Q: What does hybrid DFT (HSE06) give for Ti substituting for Al in Li2GaAlO4 (C2221) (25% Ti)?
A: The calculated largest energy gap near the Fermi level is 4.335 eV, the calculated HOMO-LUMO gap is 1.347 eV and the maximum local spin moment is 0.852 μ_B.